{"compound": "Rh-Al compound RhAl", "space_group": "Pm-3m", "system": "unsupported (100) film with a thickness of 1.04 nm, made, 7-atomic-layer slab, Al termination on both surfaces, 300 K, current ∥ [010]", "method": "PBEsol on rescaled r2SCAN geometries", "remark": "not checked against measurements; the relaxation wasn't fully converged; functionals differ widely on its moments", "ballistic conductance per width G/W at -0.2 eV relative to the Fermi level [G₀/nm]": 7.26, "ballistic conductance per width G/W at -0.1 eV relative to the Fermi level [G₀/nm]": 9.21, "ballistic conductance per width G/W at +0.1 eV relative to the Fermi level [G₀/nm]": 13.5, "ballistic conductance per width G/W at +0.2 eV relative to the Fermi level [G₀/nm]": 14.3}
{"compound": "Pt-Al compound PtAl", "space_group": "P213", "system": "unsupported (111) film with a thickness of 1.69 nm, made, asymmetric slab of 24 atomic layers, Pt-terminated top surface cut 0.87 Å above the next Al layer, T = 300 K, transport along [10-1]", "method": "PBEsol + non-self-consistent spin-orbit coupling on rescaled r2SCAN geometries", "remark": "not checked against measurements", "width-normalized ballistic conductance [G₀/nm]": 3.85, "Sharvin conductance per unit cross section GSh/A [×10¹⁵ S/m²]": 0.177, "bulk-normalized ballistic conductance per area": 0.888, "conductivity relative to bulk at the same constant relaxation time": 0.493}
{"compound": "Al", "space_group": "Fm-3m", "system": "unsupported (111) film with a thickness of 1.15 nm, made, slab of 5 atomic layers, ordered N adlayer (7.3 atoms/nm²) on the top surface, 300 K, transport along [10-1]", "method": "PBEsol on rescaled r2SCAN geometries", "remark": "not checked against measurements", "ballistic conductance per width G/W at -0.2 eV relative to the Fermi level [G₀/nm]": 10.1, "ballistic conductance per width G/W at -0.1 eV relative to the Fermi level [G₀/nm]": 10.9, "ballistic conductance per width G/W at +0.1 eV relative to the Fermi level [G₀/nm]": 11.1, "ballistic conductance per width G/W at +0.2 eV relative to the Fermi level [G₀/nm]": 10.6}
{"compound": "Au", "space_group": "Fm-3m", "system": "unsupported (111) film with a thickness of 1.43 nm, made, [1-21] transport, 6 ML slab, 300 K", "method": "PBEsol on rescaled r2SCAN geometries", "remark": "not checked against measurements", "ballistic conductance per width G/W at -0.2 eV relative to the Fermi level [G₀/nm]": 15.2, "ballistic conductance per width G/W at -0.1 eV relative to the Fermi level [G₀/nm]": 15.4, "ballistic conductance per width G/W at +0.1 eV relative to the Fermi level [G₀/nm]": 15.9, "ballistic conductance per width G/W at +0.2 eV relative to the Fermi level [G₀/nm]": 16.2}
{"compound": "Ru", "space_group": "P63/mmc", "system": "free-standing 0.95 nm thick (11-20) film, 7 atomic layers, 300 K, current along [0001]", "method": "RPBE on rescaled r2SCAN geometries", "remark": "not checked against measurements; functionals differ widely on its moments", "width-normalized ballistic conductance [G₀/nm]": 13.8, "Sharvin conductance per unit cross section GSh/A [×10¹⁵ S/m²]": 1.12, "bulk-normalized ballistic conductance per area": 0.677, "conductivity relative to bulk at the same constant relaxation time": 0.359, "percentage of ballistic conductance carried by majority-spin electrons [%]": 52}
{"compound": "Ir", "space_group": "Fm-3m", "system": "free-standing 0.77 nm thick (100) film, 4 atomic layers, with 6.7 O atoms/nm² adsorbed in an ordered layer on the top face, 300 K, current along [001]", "method": "PBEsol on rescaled r2SCAN geometries", "remark": "not checked against measurements", "width-normalized ballistic conductance [G₀/nm]": 14.9, "Sharvin conductance per unit cross section GSh/A [×10¹⁵ S/m²]": 1.51, "bulk-normalized ballistic conductance per area": 0.733, "conductivity relative to bulk at the same constant relaxation time": 0.396, "ballistic conductance normalised by that of the bare film for the same transport direction": 0.673}
{"compound": "Cu", "space_group": "Fm-3m", "system": "free-standing 0.72 nm thick (100) film, 4 atomic layers, 300 K, current along [011]", "method": "RPBE on rescaled r2SCAN geometries", "remark": "not checked against measurements", "width-normalized ballistic conductance [G₀/nm]": 10.7, "Sharvin conductance per unit cross section GSh/A [×10¹⁵ S/m²]": 1.13, "bulk-normalized ballistic conductance per area": 1.01, "conductivity relative to bulk at the same constant relaxation time": 0.919}
{"compound": "molybdenum silicide (MoSi2)", "space_group": "I4/mmm", "system": "unsupported (110) film with a thickness of 1.13 nm, made, slab of 5 atomic layers, ordered F adlayer (5.6 atoms/nm²) on the top surface, 300 K, transport along [1-1-1]", "method": "RPBE on rescaled r2SCAN geometries", "remark": "not checked against measurements", "width-normalized ballistic conductance [G₀/nm]": 4.14, "Sharvin conductance per unit cross section GSh/A [×10¹⁵ S/m²]": 0.281, "bulk-normalized ballistic conductance per area": 1.93, "conductivity relative to bulk at the same constant relaxation time": 1.15, "ballistic conductance normalised by that of the bare film for the same transport direction": 0.862}